Calculated properties

harmonic transition-state theory on rev-vdW-DF2 predicts that RuH(PF3)2(a) → RuH(PF3)(a) + PF3(a) at the Al-terminated RuAl(100) surface (remark: this method missed its lab check on barriers; an adsorbate has partly split; only an estimate, as no saddle converged) has a log10 of the reverse rate constant in s⁻¹ at 300 °C, per site at unit coverages of -2.0.
r2SCAN+rVV10 gives an adsorbed tungsten cluster of 6 atoms on clean monoclinic HfO2(-111) (prior to any reaction with the substrate) (remark: this method missed its lab check) an energy of the heaped or upright form less the flat-lying form of -1.36 eV.
ωB97M-V/C-PCM//B3LYP-D4 predicts that the aqueous Si(OH)3-SiH3 + H2O reaction assisted by NH3 (Si–Si cleavage in a cluster model of silicon) (3 extra explicit H2O, [etchant] = 1 M, associative pathway) (remark: this method missed its lab check) has a reactant-complex free energy at 25 °C, referenced to the free reactants of 17.3 kJ mol⁻¹, a free energy of the Si–O bond-forming transition state TS1 relative to the isolated reactants at 25 °C of 66.8 kJ mol⁻¹, a G_rel of the 1st intermediate (adduct, T = 25 °C, referenced to separated reactants) of 49.8 kJ mol⁻¹, a relative Gibbs energy of TS2 (Si-Si cleavage, 25 °C, separated reactants = 0) of 50.8 kJ mol⁻¹, a second-intermediate free energy referenced to the free reactants (bond broken, entering group bonded to the centre, 25 °C) of 19.6 kJ mol⁻¹ and a ΔG(TS3, H transfer) vs. separated reactants at 25 °C of 27.1 kJ mol⁻¹.
r²SCAN predicts that one excess Co atom in hydrogenated a-SiN at 20 at.% H (charge state 0, ground-state site in each structural model, averaged over models) (remark: not checked against measurements; the glass is a bond-switching model; the glass settled further in some cells) has a solution energy relative to bulk Co of 1.66 eV and a solution energy referenced to the isolated Co atom of -2.96 eV.
r2SCAN on r2SCAN+rVV10 geometries gives Se-site-doped 2H-MoSe2 (P63/mmc) with an atomic ratio N/(Se + N) of 2.08% (6.7×10²⁰ cm⁻³) (layered bulk, neutral dopants in a periodic supercell, undoped r2SCAN+rVV10 lattice parameters, without SOC) (remark: not checked against measurements; its carriers are neither clearly free nor bound) a net magnetic moment per dopant of 0.65 Bohr magnetons, a site-projected magnetic moment of N of 0.11 Bohr magnetons and a magnetization on the sites adjacent to N of 0.04 Bohr magnetons.
rev-vdW-DF2 gives CHCHCHCHCHC_ads on cobalt (0001) a shortest interfacial C–Co bond, adsorbate C to surface Co of 1.84 Å and a d_max(C-C) within the adsorbate of 1.46 Å.
PBEsol on HSE06 geometries gives the (Vac(C)–H(i)) defect complex in beta-SiC (3C polytype, charge state 0, S = 1/2, approximately C_2v symmetry) (remark: another electronic state than HSE06's) a total spin population on the C atoms of 0.25 electrons, a total spin population on the H atoms of 0.01 electrons and a total spin population on the Si atoms of 0.74 electrons.
HISS predicts that fluorine substituting for oxygen in amorphous InGaZnO4 with a low density of 4.75 g/cm³ (site: O, original first shell: 3 Zn at 1.95/2.00/2.05 Å + 1 In at 2.06 Å) (remark: a learned potential made the glass; not checked against measurements; one site in one model) has a (+1/-1) thermodynamic transition level below the conduction band edge of -0.68 eV.
B2GP-PLYP-D3(BJ)//ωB97X-D3(BJ) gives the reaction SiHFCl(g) → SiHCl(g) + F(g) (remark: not checked against measurements) a bond dissociation energy D_0 of 5.15 eV.
HSE06//r2SCAN+rVV10 gives Si(100)-(2×1) with one OH and one H on each dimer, all OH on the same side of the dimer row, after replacing 0.8 OH per nm² by F (1.18 nm² surface cell) (remark: r2SCAN+rVV10 missed its lab check on level shifts) a valence-band maximum (VBM) of the upper half-slab on the absolute vacuum scale of -5.43 eV and a LUMO level of the upper half of the slab relative to vacuum of -3.66 eV.
ωB97M(2) with measured sublimation enthalpies predicts that deposition of solid Ir from gaseous IrF6 and CH3CH(CH3)OH by IrF6 + 3 CH3CH(CH3)OH → Ir + 3 CH3C(CH2)OH + 6 HF, with all other species gaseous (remark: the same calculation in ωB97M-V missed its lab check) has a heat of reaction at 298 K (ΔH) of -3.63 eV.
transition-state theory on r2SCAN+rVV10 predicts that RuO4 adsorbed on a full inhibitor layer of HCOOH (bound by HCOOH → CHO2* + ½ H2; 5.6 per nm²) on bare TiN(100) slab (A = 1.78 nm², P = 10 Pa) (remark: not checked against measurements; its electronic state is in doubt; the adsorbed precursor is ionized, so this holds only at about one per cell; with estimated vibrations) has a log10 of the equilibrium site occupancy (fraction of sites) by the intact molecule at 250 °C, neglecting reactions of -3.0.